{"formula": "Ni2Cu2N", "sg": "P4/mmm", "case": "Al_Cu center, dopant: Al, 25%", "xc": "LDA", "density of states within about 0.4 eV of the Fermi energy [states/eV per atom]": 0.454}
{"formula": "YRu3B2", "sg": "P6/mmm", "case": "P_B center, dopant: P, 25%", "xc": "PBE", "density of states within about 0.4 eV of the Fermi energy [states/eV per atom]": 0.550}
{"formula": "ZrTiC2", "sg": "R-3m", "case": "Hf_Zr center, 1 out of 7", "xc": "PBE", "density of states within about 0.4 eV of the Fermi energy [states/eV per atom]": 0.167}
{"formula": "TaW2MoS8", "sg": "Pmm2", "case": "Nb_W center (site 1 of 2), dopant: Nb, 25%", "xc": "optB86b-vdW", "density of states within about 0.4 eV of the Fermi energy [states/eV per atom]": 0.331}
{"formula": "Sn2SSeTe2", "sg": "P3m1", "xc": "PBE+D3(BJ)", "density of states within about 0.4 eV of the Fermi energy [states/eV per atom]": 0.378}
{"formula": "Ni3IrGe2Si2", "sg": "I4mm", "xc": "r2SCAN", "density of states within about 0.4 eV of the Fermi energy [states/eV per atom]": 0.218}
{"formula": "TaNb3V2C6", "sg": "C2/m", "xc": "PBEsol", "density of states within about 0.4 eV of the Fermi energy [states/eV per atom]": 0.419}
{"formula": "PdPt3Si4", "sg": "Amm2", "xc": "PBE", "density of states within about 0.4 eV of the Fermi energy [states/eV per atom]": 0.171}
{"formula": "Ge3Si3C2", "sg": "R3m", "case": "neutral Vac_Ge center (next to 1 C), cell size N_atoms = 32", "xc": "PBEsol", "density of states within about 0.4 eV of the Fermi energy [states/eV per atom]": 0.175}
{"formula": "YCI", "case": "Cl substituting for C in a sheet, 25% Cl", "xc": "PBE", "density of states within about 0.4 eV of the Fermi energy [states/eV per atom]": 0.274}
{"formula": "Sr4Bi3", "sg": "I-43d", "xc": "LDA", "remark": "doubtful", "density of states within about 0.4 eV of the Fermi energy [states/eV per atom]": 0.525}
{"formula": "NbSi2C3", "sg": "P3m1", "case": "P substituting for C (next to 1 Nb and 3 Si), 1 in 12", "xc": "rSCAN", "density of states within about 0.4 eV of the Fermi energy [states/eV per atom]": 0.283}
{"formula": "ZrPtS2Se2", "sg": "P-3m1", "xc": "LDA", "density of states within about 0.4 eV of the Fermi energy [states/eV per atom]": 0.169}
{"formula": "InSbTe3", "sg": "P-1", "case": "neutral Sb_Te center (next to 3 In, 2 Sb and 1 Te), cell size N_atoms = 30", "xc": "PBE", "density of states within about 0.4 eV of the Fermi energy [states/eV per atom]": 0.356}
{"formula": "HfWCN", "sg": "P3m1", "case": "F_C center, 1 out of 9", "xc": "PBE", "density of states within about 0.4 eV of the Fermi energy [states/eV per atom]": 0.336}
{"formula": "SnGe7C4", "sg": "Cm", "case": "Ga_C center (site 2 of 4), dopant: Ga, 8.33%", "xc": "PBE", "density of states within about 0.4 eV of the Fermi energy [states/eV per atom]": 0.109}